DFT results

Task: estimate the LDA result for the (110) facet of tetragonal Ni3ZnAl2 in No. 123 (thickness t = 8.1 Å) (remark: doubtful: it includes the strain energy of another functional's geometry).
Answer: surface formation energy 1.97 J/m²

Q: What does PBEsol give for substitutional ruthenium on the iron site (next to 8 Al) in orthorhombic Fe4GaAl3 in No. 47 (on 1 of 16 sublattice sites)?
A: The substitution energy is -0.49 eV.

Task: estimate the PBEsol result for substitutional titanium on the aluminum site in cubic iron monoaluminide in No. 221 (on 1 of 16 sublattice sites).
Answer: cell length a 2.850 angstrom, average distance from the dopant site to its 8 nearest neighbors 2.492 angstrom and relative change in volume per atom 0.520 %

Q: What does LDA give for an isolated sheet of rhombohedral SrTl2O2 in No. 166 (1-layer slab) (remark: doubtful: it includes the strain energy of another functional's geometry)?
A: The formation energy is -1.66 eV atom⁻¹.

Q: What does PBEsol give for the (110) facet of tetragonal TaCoCuAl in No. 99 (thickness t = 4.0 Å)?
A: The average DOS within approximately ±0.2 eV of the Fermi level is 0.930 states/eV per atom.

Task: estimate the HSE06 result for a neutral sulfur vacancy (site 3 of 4) in monoclinic Cd4ZnS4Se in No. 8 (supercell size: 30 atoms, reference: pure elements) (remark: doubtful: it includes the strain energy of another functional's geometry).
Answer: ΔE_f 3.21 eV

Task: estimate the r2SCAN result for the (110) facet of cubic ZrNiCuAl in No. 216 (thickness t = 4.3 Å).
Answer: calculated smallest valence-to-conduction band gap at the same k-point 0.333 eV

Task: estimate the PBEsol result for rhombohedral Co2AgAl4 in No. 166.
Answer: net spin moment 0.17 μB/atom

Q: What does r2SCAN give for monoclinic SnPb4Si in No. 8?
A: The average distance from Pb to its 4 nearest neighbors is 2.935 angstrom.

Task: estimate the HSE06 result for substitutional aluminum on the magnesium site in orthorhombic Mg3La4 in No. 65 (on 1 of 12 sublattice sites).
Answer: substitution energy -0.62 eV

Q: What does TM give for a neutral Ga vacancy in Ba2Mg6Ga3 in P31m (33-atom cell)?
A: The average DOS within approximately ±0.4 eV of the Fermi level is 0.656 states/eV per atom.

Q: What does r2SCAN give for Rh substituting for W in tetragonal WO3 in P4/ncc (1 in 8) (remark: doubtful: the moment doesn't fit the electron count, so bands are partly filled on this k-mesh)?
A: The net spin magnetisation per cell is 2.852 μ_B and the largest local magnetic moment (spin contribution) is 0.986 μ_B.